First-principles data

Task: estimate the r²SCAN+rVV10 result for AlN(0001), with three F for every four top Al atoms, after replacing 2.0 N per nm² by 3 F each (A = 1.00 nm² per surface cell) (remark: a rebuilt layer, which a real surface needn't reach; from a provisional projection; the polar slab has an unscreened field).
Answer: mean ICOHP of the intact back bonds to F before the modification (lifted surface Al bonded to 1 F of the added atoms) -2.78 eV and mean ICOHP of the intact back bonds to F after the modification (lifted surface Al bonded to 1 F of the added atoms) -5.81 eV